Computed values

tetragonal ordered TlBr$_{0.5}$I$_{0.5}$ (#123)
functional: GW (G₀W₀@LDA)
calculated band-gap energy: 2.47 eV

tetragonal Sr$_{2}$NbTiO$_{6}$ (#123), biaxially strained by +3% in the (001) plane
functional: PBEsol
a: 4.078 Å
c-axis lattice parameter: 7.807 Å
volumetric mass density: 5.270 g/cm^3
average nearest-neighbor distance ⟨d$_{NN}$⟩: 2.140 Å
minimum distance from O to its nearest neighbors: 1.935 Å
largest O–ligand distance in the first coordination shell: 2.039 Å

cubic Sn$_{5}$C$_{3}$ (#215)
functional: r2SCAN
average volume per atom: 20.3 Å³/atom

tetragonal HfZn$_{2}$Al (#123)
functional: LDA
calculated band-gap energy: 0.00 eV

orthorhombic ordered Ga$_{0.5}$Al$_{0.5}$N (#33)
functional: PBEsol
ΔE (vs. P2/m phase): -294.5 meV/atom

monoclinic Li$_{5}$TaSe$_{5}$ (#12)
functional: LAK
average volume per atom: 22.1 Å³/atom

Ga3PBiSb (Imm2)
functional: PET-OMat-S (machine-learned potential)
compression modulus: 47 GPa

rhombohedral Bi$_{2}$CoAlO$_{6}$ (#146)
functional: MACE-MPA-0 (machine-learned potential)
compression modulus: 92 GPa

tetragonal HfSnO$_{4}$ (#115)
functional: r2SCAN
remark: doubtful: it includes the strain energy of another functional's geometry
E$_{form}$: -2.81 eV atom⁻¹

monoclinic BaPb$_{7}$Zn$_{4}$S$_{12}$ (#6)
functional: revTPSS
remark: doubtful: it includes the strain energy of another functional's geometry
E$_{form}$: -0.71 eV atom⁻¹

hexagonal SrAuBi (#194), +1% biaxial strain in (10$\bar{1}$0), no Poisson relaxation
functional: PBE
lowest zone-centre optic mode frequency (negative when imaginary): -26.36 cm^-1

In3AlN4 (Pm)
functional: PET-OMat-S (machine-learned potential)
elastic-constant Debye temperature T$_{D}$: 446.4 K

tetragonal ordered Rb$_{0.5}$K$_{0.5}$Cl (#123), uniaxial ε_[001] = -2.4%, ε$_{⊥}$ = 0
functional: PBE
remark: without LO-TO splitting
top zone-centre optical mode: 177 cm^-1

monoclinic ordered SnSe$_{0.25}$S$_{0.75}$ (#6)
functional: r2SCAN
remark: doubtful: it includes the strain energy of another functional's geometry
E$_{form}$: -0.48 eV atom⁻¹

tetragonal CsScCl$_{4}$ (#137), biaxially strained by -1% in the (001) plane
functional: rev-vdW-DF2
remark: doubtful
electron effective mass m*: 2.64 m_0

K2Sb2ZrS6 (P-3)
functional: MACE-MPA-0 (machine-learned potential)
lowest zone-centre optic mode frequency (negative when imaginary): 51.78 cm^-1